Calculated properties

4H-SiC (P63mc), C on Si's site next to Cl on C's site, on the hexagonal site of C and the quasi-cubic site of Si, net spin 1 μB at charge 0 and 0 μB at charge -1 by DD-r2SCAN (remark: the same atoms are lower as another defect; depends on the cell's size) → (-/0) CTL above the VBM 3.09 eV, (-/0) CTL below the CBM 0.41 eV